Computed values

[r2SCAN+rVV10] unsupported (0001) nanosheet of 7 cation layers taken from the wurtzite polymorph of GaN (P6_3mc), 2×2 surface unit cell (35 Å²) with 3 each of OH⁻ and H⁺ adsorbed on the positive and negative sides, respectively (remark: not checked against measurements; sensitive to the arrangement of H; the k-mesh can miss a band edge): ionization energy at the positive polar face = 5.13 eV, ionization potential of the negatively polarized surface = 4.17 eV, E_vac − E_CBM at the positive polar face = 2.92 eV, electron affinity (negative polarization face) = 1.96 eV, theoretical band gap (counting any surface states) = 2.20 eV
[r²SCAN] amorphous In-Zn oxide (In:Zn = 1:1), interstitial H (charge -1; with two electrons trapped on metals) (remark: not checked against measurements; a learned potential made the glass; with the core hole its sign may differ; most sites may ionize in a larger cell; some sites aren't minima in HSE06; most sites include a lasting rearrangement of the glass; most sites are probably less stable than at charge +1): O 1s initial-state core-level shift, 1σ across 30 sites, per-site mean over non-hydroxyl O within 4 Å of the defect, relative to the same atoms without the defect = 0.11 eV
[LAK on r2SCAN geometries] amorphous In-Ga-Zn-O (In:Ga:Zn = 1:2:1), O atom (bonded to 1 In and 2 Ga; 2.91 Å from the defect) at an O vacancy (charge 0; the missing O was bonded to 2 Ga and 1 Zn; nearest metals Ga at 1.6 Å, Ga at 1.9 Å, Zn at 2.6 Å, Ga at 3.0 Å and Ga at 3.1 Å) (remark: such values missed their lab check; a learned potential made the glass): ¹⁷O quadrupole coupling C_Q (eQV_zz/h) = 3.60 MHz
[RPBE] diffusion of the pair of substitutional S and a vacancy on Si sites along the (103)[010] symmetric tilt grain boundary in C11b WSi2 (remark: not checked against measurements): E_segr vs the same defect in bulk WSi2 (<0 = bound) = -1.06 eV
[r2SCAN+rVV10] Pb adatom on free-standing 1L 1H-WSe2 with one top-face Se atom exchanged for O, at its adsorption site for approach from above: Bader effective charge of Pb, positive for electron loss = 0.39 e, Hirshfeld magnetic moment of Pb = 1.22 Bohr magnetons, total magnetisation = 2 Bohr magnetons, d_min(Pb–O) = 2.43 angstrom
[r2SCAN+rVV10] Tm-substituted m-phase ZrO2 (P21/c) with a Tm cation fraction of 6.25% and a compensating O-vacancy fraction of 1.56%, fully relaxed, single Zr30Tm2O63 SQS: average Z*_Born(Tm) = 3.87 e, average Z*_Born(Zr) = 5.27 e, average Z*_Born(O) = -2.63 e
[HSE06] wurtzite zinc(II) oxide [P6_3mc], Ru_Zn center, charge 0, spin 2, about Cs symmetry, nucleus: Zn with 4 O at 1.96 to 1.98 Å, 3.13 Å from the atom with the most spin, mean of 2 alike: ⁶⁷Zn electric quadrupole coupling e²qQ/h = 6.36 MHz, ηQ = 0.59, net spin within the atom's Voronoi cell = 0.005 electrons, integrated s spin density inside the atomic PAW sphere = -0.001 electrons, integrated d spin density inside the atomic PAW sphere = 0.004 electrons
[HSE06 ΔSCF] orthorhombic Hf0.5Zr0.5O2(100) slab supported on non-crystalline SiO2, O atom (bonded to 1 Si at 1.65 Å, 1 Zr at 2.07 Å and 1 Hf at 2.47 Å; 3.6 Å from the defect's centre; at the interface) at an O vacancy with added 2 H (charge +2; 0.7 Å into the amorphous SiO2 from the interface) in a stack (remark: atoms' shifts narrowly missed their lab check; one small model of the interface; the alloy is an ordered stand-in; includes a wider rearrangement of the stack): defect-induced shift in the O 1s binding energy of the same atom = 0.69 eV
[r2SCAN on r2SCAN+rVV10 geometries] AlN(10-10) with one NH2 adsorbed at each top-layer Al site and one H at each top-layer N site, surface N atom (bonded to 2 H and Al, and to Si of the adsorbate; 0.1 Å above the adsorbate-free surface's top heavy atom) beside the adsorbed product of the step N-H* + SiCl4 → N-SiCl3* + HCl, areal coverage of 1.08 per square nanometer (remark: the product may have lower forms): Bader charge on N in the ground state = -1.67 e, q_Bader(N) with the core hole (hole charge included) = -1.47 e
[rev-vdW-DF2] boron-assisted abstraction RhCl(PF3)2* + B* → Rh(PF3)2* + BCl* on Rh(111) precovered with 23.5 B per nm², cell cross-section 1.57 nm^2 (remark: the layer has a lower arrangement that the search missed; the barrier may be far too high, as the path may not begin at the reactant's lowest pose; the surface itself rearranges; the layer rearranges into a higher form than its reference, and a lower one may exist; the search may have missed a lower arrangement of the layer): Rh-Cl bond length in the transition state (breaking bond) = 2.53 angstrom, Cl-B separation at the saddle point for the nascent bond = 2.44 angstrom, absolute value of the transition-state imaginary frequency, frozen slab = 59 cm^-1, Q_ads^TS (Bader, net) = 0.14 e, ΔE_ZPE‡ for the forward reaction = -0.03 eV
[r2SCAN+rVV10 with HSE06 band edges] orthorhombic antimony sulfide, La_Sb center, Wyckoff position 4c, coordinated by 6 S at an average distance of 2.84 Å (remark: a lower state may be missing; a charge may not be stable; a further charge may be stable): lowest stable charge state = -2 e
[LAK on r2SCAN geometries] amorphous In-Ga-Zn oxide (In:Ga:Zn = 2:1:3), In atom (bonded to 6 O; 3.64 Å from the defect) at interstitial H (charge +1; as a hydroxyl; nearest metals In at 2.6 Å, Ga at 2.6 Å, In at 2.7 Å, In at 3.1 Å and In at 3.2 Å) (remark: such values missed their lab check, which had only other elements; a learned potential made the glass; includes a lasting rearrangement of the glass): ¹¹⁵In nuclear quadrupole coupling constant (C_Q) = 219 MHz
[r2SCAN+rVV10] α-cristobalite SiO2(101) slab bearing 4.9 single silanols (≡Si-OH) per square nanometer of surface, band of the symmetric Al-C stretch of CH3 bonded to Al (the lower in wavenumber of 2 such; one mode per cell) at the reacting site after the step O-SiMe3* + Al2Me6 → O-Al2Me5* + SiMe4 (earlier: SiMe3(NMe2) binds at O-H and loses NMe2 as HNMe2), supercell cross-section 1.6 nm² (remark: not checked against measurements; the product may have lower forms; less sure, as it couples to atoms that were held): IIR per cell (E ⊥ surface) = 1.6 km/mol
[one-shot HSE06 on r2SCAN+rVV10 orbitals and geometries] unsupported (101) nanosheet comprising 6 cationic layers of t-ZrO2 (P42/nmc), Miller indices based on a 3.6 × 3.6 × 5.2 Å unit cell, unpassivated, 2 In_Zr + 1 V_O per 45 Å² cell, In in the surface cation layer (remark: the same calculation in r2SCAN+rVV10 missed its lab check; the doped film is only metastable with the dopants in the middle; includes a rearrangement of a face with the dopants in the middle): In segregation energy relative to the film centre, negative when favourable = -0.594 eV per In
[r2SCAN+rVV10] freestanding anatase (I41/amd) TiO2 (101) slab with 6 cation layers, 2×1 cell, bare, 1 Al_Ti + 1 H_i per 39 Å² cell, dopants in the outermost cation layer (remark: not checked against measurements): solution energy (taking up corundum and H2O and giving off rutile TiO2) = -0.350 eV per Al, vacuum-level step change ΔΔE_vac (doped minus undoped, dopant side minus opposite side) = -0.56 eV
[HSE06] ordered Hf0.5Zr0.5O2 [Pc], La_Zr–Si_Hf complex, polar orthorhombic phase, Hf and Zr in alternate (001) planes, charge 0, spin 1/2, about C1 symmetry, nucleus: Si with 4 O at 1.66 to 1.70 Å, part of the defect, 2.81 Å from the atom with the most spin (remark: a lower, rearranged state exists): net spin within the atom's Voronoi cell = -0.002 electrons, p contribution to the site's PAW-sphere spin magnetisation = -0.001 electrons, integrated d spin density inside the atomic PAW sphere = -0.001 electrons
[LDA] La/Ta-codoped Hf0.5Zr0.5O2 in the antipolar Pbca phase, 6.25 cation% La and 6.25 cation% Ta, epitaxial constraint: polar phase (001), biaxial strain -2%, orientation of lowest energy for this phase, 1 SQS, Hf14Zr14La2Ta2O64 (remark: not checked against measurements): smallest pseudocubic lattice constant = 4.934 angstrom, second-longest pseudocubic lattice parameter = 5.112 angstrom, largest pseudocubic lattice parameter = 5.217 angstrom
[harmonic transition-state theory on RPBE//rev-vdW-DF2] TaBr5* + H* → TaBr4* + HBr* at the Al-terminated (110) facet of Al3Ta with 17.2 H per nm² already preadsorbed, cell cross-section 1.4 nm^2 (remark: the surface itself rearranges; the layer rearranges into a higher form than its reference, and a lower one may exist; it may split as it lands; the barrier may be too high, as the path starts above the reactants' lowest state; close to its periodic image, so may depend on the cell's size; the search may have missed a lower arrangement of the layer; may include a further rebuilding of the surface; the path's real top is probably higher; only an estimate, as no saddle converged; may be too fast, as any rise to the separated fragments isn't counted): log10 of the forward rate constant in s⁻¹ at 200 °C, per site at unit coverages = -25.0, log10 of the forward rate constant in s⁻¹ at 300 °C, per site at unit coverages = -18.3, log10 of the forward rate constant in s⁻¹ at 400 °C, per site at unit coverages = -13.6
[collision-limit rate theory on PBE0-D3(BJ)//ωB97X-D3(BJ)] protolytic elimination of HCl from Mo(NH2)Cl3 + NH3 to form Mo(NH2)2Cl2 in the gas phase (remark: the same calculation in ωB97M-V missed its lab check on rates; no saddle was found, and the real rate may be far lower; the pair may be trapped as a complex): log10 of an upper limit on the rate constant (cm³ molecule⁻¹ s⁻¹) at 100 °C in the high-pressure limit = -17.8, log10 of an upper limit on the rate constant (cm³ molecule⁻¹ s⁻¹) at 200 °C in the high-pressure limit = -16.0, log10 of an upper limit on the rate constant (cm³ molecule⁻¹ s⁻¹) at 300 °C in the high-pressure limit = -14.8, log10 of an upper limit on the rate constant (cm³ molecule⁻¹ s⁻¹) at 400 °C in the high-pressure limit = -13.9
[DD-r2SCAN] α-Al2O3 [R-3c], Bi on Al's site, net spin 0 μB at charge +2 and 1 μB at charge +1 (remark: such values missed their lab check): vertical transition energy for radiative electron capture, initial charge state +2 = 4.87 eV, E_opt (vertical), electron photoionization to the conduction band from charge +1 = 8.09 eV, vertical photoluminescence energy for hole capture at charge +1 = 2.06 eV, vertical photoionization energy for hole emission from charge state +2 = 5.28 eV
[binary-encounter-Bethe (BEB) theory on G0W0 levels//ωB97X-D3(BJ)] gaseous SiCl2(SMe), name: dichloro(methanethiolato)silicon (remark: not checked against measurements): electron-impact TICS at 10 eV = 0.189 Å², electron-impact TICS at 12 eV = 0.796 Å², electron-impact TICS at 15 eV = 2.95 Å², electron-impact TICS at 20 eV = 7.12 Å², electron-impact TICS at 30 eV = 12.6 Å², electron-impact TICS at 50 eV = 16.5 Å²
[r2SCAN+rVV10 with HSE06 band edges] cristobalite-like germanium diselenide [I-42d], Sn_Se center: E_ZPL (hole capture, initial charge -2) = 1.65 eV, dFC (hole capture, initial charge state -2) = 0.35 eV, average phonon energy for hole capture in charge state -2 = 16 meV, lower-bound estimate of the Huang–Rhys parameter S for hole trapping in charge state -2 = 22.1, classical barrier for nonradiative hole capture in charge state -2 = 1.21 eV, emission linewidth at 300 K for hole capture by the -2 charge state = 0.32 eV
[PBEsol on r2SCAN+rVV10 geometries] perovskite-phase BaZrO3 with Hf occupying 2 of the Zr sites in 8 formula units, one quasi-random cell, stress-free, space group Cmcm, pseudocubic axes a ≤ b ≤ c (remark: not checked against measurements; its symmetry isn't settled): mean Ba Born charge Z* parallel to a = 2.75 e, average Ba Born charge Z* parallel to b = 2.75 e, average dynamical effective charge of barium in the c direction = 2.75 e, mean Hf Born charge Z* parallel to a = 6.01 e, average Hf Born charge Z* parallel to b = 6.01 e, average dynamical effective charge of hafnium in the c direction = 5.82 e
[r2SCAN ΔSCF on r2SCAN+rVV10 geometries] silicon (100) surface in the 2×1 reconstruction with one bromine atom bonded to each dimer atom, C atom (in CH3; bonded to 3 H, and to Si of the surface) of reacted AlMe3 (split into C2H6AlBr (with Br from the slab, with no bond to the surface) and CH3 (on Si)), areal coverage of 0.85 per square nanometer (remark: its lab check passed, but had no case like this; other products may be lower): C 1s binding energy (referenced to the vacuum level of the adsorbate-free surface, calibrated to one measured line) = 289.04 eV